Computed values

PBEsol gives Lu2SiSe in R-3m an electronic DOS in a window of about ±0.2 eV centered on the Fermi energy of 0.251 states/eV per atom, an average Fermi velocity of 5.139 10⁵ m/s, a Hill-averaged shear modulus GH of 45.54 GPa, a Young's modulus E in the Hill approximation of 113.5 GPa, an elastic modulus C11 of 123.7 GPa and an elastic modulus C12 of 43.77 GPa.
LDA gives InNi3 in I4/mmm an electronic DOS in a window of about ±0.2 eV centered on the Fermi energy of 1.265 states/eV per atom and an average Fermi velocity of 2.031 10⁵ m/s.
PBEsol gives Ir2LaGeSi in I4mm an electronic DOS in a window of about ±0.2 eV centered on the Fermi energy of 0.393 states/eV per atom, a Hill-averaged shear modulus GH of 97.99 GPa, a Young's modulus E in the Hill approximation of 243.0 GPa, an elastic modulus C11 of 291.7 GPa, an elastic modulus C12 of 125.2 GPa and an elastic modulus C13 of 94.00 GPa.
PBEsol predicts that L12 Pt3Ni in Pm-3m has an electronic DOS in a window of about ±0.2 eV centered on the Fermi energy of 1.579 states/eV per atom, an average Fermi velocity of 2.970 10⁵ m/s and a largest single-site spin moment (m_max) of 0.733 μB.